Crystal, Symmetry, System, Method, Remark, CBM depth below vacuum [eV], lab value
trigonal Si₂CGe, P3m1, "(11-20) slab, 7.0 Å film", GGA-PBEsol, -, 4.90, -
orthorhombic Zn₅S₂Se₂Te, Imm2, "(100) slab, 6.0 Å film", HSE03, -, 3.50, -
beta-Si3N4, P63/m, "(0001) surface, 4.4 Å film", vdW-DF, -, 4.68, Si3N4 (amorphous): electron affinity = 2.1 eV
hexagonal HfSe₂ (hafnium diselenide), P6₃/mmc, "nanosheet, 3 layers", LDA, -, 5.85, -
hexagonal AgCl (silver(I) chloride), P6₃mc, "(10-10) slab, 7.3 Å film", GGA-PBEsol, -, 4.77, AgCl (Fm-3m): electron affinity = 3 eV
rhombohedral GeSiCSn, R3m, "(11-20) slab, 3.7 Å film", GGA-PBEsol, -, 4.12, -
monoclinic Mg₂Ti₃O₈, C2/m, "(100) slab, 4.9 Å film", GGA-PBE, -, 2.55, -
HfVO4, Pc, "(010) surface, 14.8 Å film", GGA-PBE, -, 4.62, -
tetragonal HfZrO₄ (HZO), I4₁/a, "(110) slab, 7.1 Å film", GGA-PBEsol, -, 2.28, -
beta-GaAlO₃, -, "(001) slab, 5.5 Å film", PBE+D3, -, 4.94, -
trigonal CdZnSeTe, P3m1, "(11-20) slab, 8.5 Å film", PBE+D3(BJ), -, 3.82, -
monoclinic W₂MoS₆, Cm, "nanosheet, 2 layers", LDA, doubtful, 4.23, -